First-principles data

rhombohedral AlS$_{6}$ScY$_{2}$ in R3 by r2SCAN shifted to the HSE06 gap => ordinary index n$_{o}$ at 589 nm (E ⊥ c) 2.65, refractive index along the c axis at 589 nm 2.64
monoclinic CoCsMo$_{2}$O$_{8}$ in C2/m by r²SCAN => r2SCAN band gap without spin-orbit coupling 1.83 eV
LuMn2Si2 in I4/mmm by r²SCAN => wavelength of the reflectance dip 500 nm, R at the reflectance dip 45 %
YCu2Ge2 in I4/mmm by r²SCAN => ρλ product along the least favorable axis 18.7 ×10⁻¹⁶ Ω m²
monoclinic AgAl$_{4}$Ga in P2$_{1}$/m by r²SCAN => colour parameter L* 93, a* 1, b* 0.00, C* (CIELAB color) 1
RhPb2 in I4/mcm by r²SCAN => distance between the nearest rhodium and lead atoms 2.91 Å
hexagonal Mg$_{3}$Pd in P6$_{3}$cm by r²SCAN => bulk modulus 64 GPa
AgSH in Aem2 by r2SCAN+rVV10 => effective hole mass parallel to b 0.36 m0, hole effective mass along the c axis 0.53 m0, hole effective mass along a 1.2 m0
VRu3 in P63/mmc by r²SCAN => local magnetic moment on V 0.52 μ_B, local magnetic moment on Ru -0.10 μ_B
orthorhombic FrTe$_{5}$UZr in Pmma by r2SCAN+rVV10 => distance between the nearest zirconium and tellurium atoms 2.89 Å, distance between the nearest uranium and tellurium atoms 3.13 Å, distance between the nearest francium and tellurium atoms 3.94 Å
tetragonal AlFe$_{2}$Ga in P4/mmm by r²SCAN => d ln μ/d ln V of the magnetic moment μ 0.77, bulk modulus 141 GPa
orthorhombic Cs$_{5}$F$_{2}$NbO$_{4}$ in Amm2 by r2SCAN + spin-orbit coupling => depth of the split-off band below the valence-band maximum 0.053 eV, valence-band spin splitting Δ$_{v}$ 1 meV, spin splitting Δ$_{CB}$ 0.00 meV